{"formula": "AlGeSb", "sg": "P-3m1", "xc": "PET-OMAD-S (machine-learned potential)", "shear modulus (Hill average) [GPa]": 26.28, "Young's modulus (Hill average) [GPa]": 66.90, "elastic constant C11 [GPa]": 85.32, "elastic constant C12 [GPa]": 29.82, "elastic constant C13 [GPa]": 28.09, "elastic constant C33 [GPa]": 100.4}
{"formula": "AlGe2Sb", "sg": "I-42d", "xc": "GGA-PBEsol", "shear modulus (Hill average) [GPa]": 33.07, "Young's modulus (Hill average) [GPa]": 83.04, "elastic constant C11 [GPa]": 86.38, "elastic constant C12 [GPa]": 42.48, "elastic constant C13 [GPa]": 40.52}